First-principles data

## cubic GeC₂N₄ [Pn-3m, #224]
DFT (PBE) results
mean high-frequency relative permittivity: 2.444
n_avg (long-wavelength limit, mean over directions): 1.563
linear birefringence (e-ray index minus o-ray index): 0.000

## SnGe4STe4 [Cm], Sb substituting for Te (site 4 of 4), 1 in 12
rVV10 results
unit cell dimension a: 7.325 Å
lattice parameter b: 4.201 Å
c lattice constant: 18.85 Å
doped-site bond distance d_avg, averaged over the 3 nearest neighbours: 2.804 Å
ΔV_atom/V_atom: -0.099 %

## Bi2O2Se [I4/mmm]
DFT (PBE) results
calculated minimum vertical band gap: 1.313 eV

## orthorhombic SnSi₃ [Pmn2₁, #31]
r2SCAN meta-GGA results
unit cell dimension a: 4.037 Å
lattice parameter b: 8.098 Å
c lattice constant: 5.713 Å

## trigonal CoAgCu₂Al₆ [P3m1, #156]
r2SCAN meta-GGA results
near-Fermi-level density of states (DOS, window half-width ≈ 0.4 eV): 0.206 states/eV per atom

## orthorhombic WMnCo₂P₂ [Pmn2₁, #31]
DFT (PBEsol) results
V/N: 11.4 Å³/atom

## AlH3 [Pnnm], (010) surface, 3.7 Å film
DFT (PBEsol) results
ionization potential (IP): 6.11 eV

## tetragonal Re₃MoO₁₂ [P4/mmm, #123], F incorporated on the O sublattice (site 4 of 4), 1 in 24
DFT (PBEsol) results
substitution energy: -0.87 eV